1. tetragonal PbAl2HfO6 [P4/mmm]: r2SCAN me* 0.56 m₀
2. monoclinic RbGeBrI2 [Cm]: PBEsol me* 0.24 m₀
3. HfTiO4 [P-421m], -1% uniaxial strain along [100]: PBE (remark: doubtful) me* 3.59 m₀
4. PtSe2, sheet, +1% uniaxial strain in its plane, at right angles to a shortest lattice vector, other dimensions held: PBEsol (remark: doubtful) me* 0.28 m₀
5. tetragonal Cs3HI2 [P4/mmm]: r2SCAN+D3(BJ) me* 0.80 m₀
6. monoclinic ScInN2 [C2]: PBE me* 0.21 m₀
7. wolframite-type scandium niobate, ε_biax = -1% in the (001) plane: r2SCAN me* 1.77 m₀
8. CuPt-ordered Ga2PAs: PBE+D3 me* 0.06 m₀
9. MgP2SnS6, sheet, biaxial strain ε∥ = +1.6%: PBEsol me* 0.69 m₀
10. alpha-cadmium diphosphide: AM05 me* 0.52 m₀
11. Mg2TiSiO6 [R3]: PBEsol (remark: doubtful) me* 4.38 m₀
12. monoclinic ZrSi2O6 [C2], uniaxial ε_[100] = +2%, ε⊥ = 0: GLLB-SC me* 0.70 m₀
13. AgBiCl4, sheet, uniaxial Δa/a0 = +4%, with a the shortest lattice vector: LDA me* 0.51 m₀
14. cristobalite-like boron phosphate: PBE+D3 me* 0.58 m₀
15. Pb2ZrTiO6 [Pmm2]: RPBE (remark: doubtful: it relaxed to a cell whose proportions differ from the given one's by over 8%) me* 1.32 m₀
16. cubic BaSrHf2O6 [Fm-3m]: PBEsol me* 0.47 m₀